Computed values

According to r2SCAN meta-GGA, an isolated sheet of MoS4W (at the lattice parameters of WMoSe4) has an ionization potential (IP) of 5.8 eV.
According to RPBE, an isolated sheet of Bi3SbTe6 (uniaxial strain of +2.4% parallel to the shortest primitive vector) has an ionization potential (IP) of 5.2 eV.
According to DFT (PBE), an isolated sheet of PbO (lead(II) oxide) has an ionization potential (IP) of 4.5 eV.
According to DFT (PBE), an isolated sheet of Hf2SSe3 (uniaxial strain of +1.6% parallel to the shortest primitive vector) has an ionization potential (IP) of 5.7 eV.
According to r2SCAN meta-GGA, an isolated sheet of GeSc2Se4 (biaxial in-plane strain ε = +1.5%) (remark: doubtful) has an ionization potential (IP) of 5.1 eV.
At the DFT (PBE) level, an isolated sheet of In2SSe (remark: doubtful) shows an ionization potential (IP) of 6.0 eV.
At the DFT (PBEsol) level, an isolated sheet of B3NP2 shows an ionization potential (IP) of 4.4 eV.
At the HSEsol level, an isolated sheet of AlHO2 (in-plane uniaxial ε = -1.2%, ⊥ shortest lattice translation) (remark: doubtful: the run may have ended in a false, metastable or unconverged electronic or spin state) shows an ionization potential (IP) of 7.0 eV.
At the DFT (PBEsol) level, a sheet of AlFeP2S6 (-2.4% uniaxial strain along a shortest lattice vector) shows an ionization potential (IP) of 4.4 eV.
At the DFT (PBE) level, an isolated sheet of SSeSi (at the lattice parameters of GeSSe) (remark: doubtful) shows an ionization potential (IP) of 6.5 eV.
At the DFT (PBE) level, an isolated sheet of Sb2Se3 (antimony selenide) shows an ionization potential (IP) of 5.5 eV.
At the DFT (PBE) level, an isolated sheet of BiSbSe2Te (biaxial in-plane strain ε = +1%) shows an ionization potential (IP) of 5.7 eV.
According to r2SCAN meta-GGA, an isolated sheet of SSeW (remark: doubtful) has an ionization potential (IP) of 6.0 eV.
According to r2SCAN meta-GGA, a sheet of Pb2Sn2I7Br (remark: doubtful) has an ionization potential (IP) of 6.3 eV.
At the PBE+D3 level, a sheet of BiSbTe3 (-1.5% biaxial strain in its plane) shows an ionization potential (IP) of 5.1 eV.
At the DFT (PBEsol) level, an isolated sheet of BiSbSe3 (remark: doubtful) shows an ionization potential (IP) of 5.8 eV.
According to r2SCAN meta-GGA, an isolated sheet of Ga2SSe (remark: doubtful) has an ionization potential (IP) of 6.1 eV.
According to PBEsol+D3(BJ), an isolated sheet of BAs (boron arsenide) has an ionization potential (IP) of 5.0 eV.
At the DFT-LDA level, an isolated sheet of Sb2SeTe2 (remark: doubtful) shows an ionization potential (IP) of 5.6 eV.
According to DFT (PBE), an isolated sheet of GaSbSeTe2 (remark: doubtful) has an ionization potential (IP) of 5.0 eV.
At the HSE06 hybrid DFT level, an isolated sheet of MoSSe (ε = +3.6% along the shortest lattice translation, zero transverse strain) (remark: doubtful) shows an ionization potential (IP) of 5.6 eV.
At the DFT (PBE) level, an isolated sheet of S6Sn2Zr (biaxial in-plane strain ε = -1%) shows an ionization potential (IP) of 6.6 eV.
At the WC level, a sheet of GeBi2Te4 shows an ionization potential (IP) of 5.3 eV.
According to revPBE+D3(BJ), an isolated sheet of InS (indium monosulfide) (biaxial in-plane strain ε = +1.5%) has an ionization potential (IP) of 6.3 eV.
At the r2SCAN+D3(BJ) level, an isolated sheet of Bi2SeTe2 shows an ionization potential (IP) of 5.6 eV.
At the LAK level, an isolated sheet of BiSb3Se6 shows an ionization potential (IP) of 5.7 eV.
According to revPBE, an isolated sheet of WS2 (tungsten disulfide) has an ionization potential (IP) of 5.6 eV.
According to rev-vdW-DF2, an isolated sheet of Bi2SnTe4 has an ionization potential (IP) of 5.2 eV.
According to HSE06@PBE, a sheet of Hf2S3Se has an ionization potential (IP) of 6.4 eV.
According to DFT (PBEsol), an isolated sheet of MoS8W3 (uniaxially strained in-plane by +2%, normal to a shortest lattice vector, remaining dimensions unchanged) has an ionization potential (IP) of 5.8 eV.
According to AM05, a sheet of Ga3Se2S has an ionization potential (IP) of 5.8 eV.
According to r2SCAN meta-GGA, an isolated sheet of GeRhS6SnV (remark: doubtful) has an ionization potential (IP) of 4.4 eV.